Task: estimate the HSE result for delafossite LaCuO2 (R-3m).
Answer: calculated band gap 3.98 eV

Q: What does r2SCAN+rVV10 give for Pd2MnO6 (P-31m)?
A: The largest on-site spin moment is 2.682 Bohr magnetons.

Q: What does r²SCAN give for Y2InP (R-3m)?
A: The atomic volume is 26.3 A^3/atom.

Task: estimate the optB88-vdW result for Ir substituting for Ru in La5Ru2 (P-1) (1 in 8).
Answer: density of states N(E) averaged over approximately EF ± 0.4 eV 0.961 states/eV per atom

Q: What does WC give for L12 Pd3V?
A: The largest on-site spin moment is 1.283 Bohr magnetons.

Q: What does optB86b-vdW give for the (100) surface of Pd5Se (C2/m) (15.4 Å thick) (remark: doubtful: it includes the strain energy of another functional's geometry)?
A: The surface formation energy is 1.61 J/m^2.

Q: What does LDA give for a (0001) film of HfSi2 (about 11 Å thick, with Nb for the outermost Hf)?
A: The density of states N(E) averaged over approximately EF ± 0.2 eV is 0.640 states/eV per atom.

Q: What does TM give for NpFe2Ge2 (I4/mmm)?
A: The calculated band gap is 0.00 eV.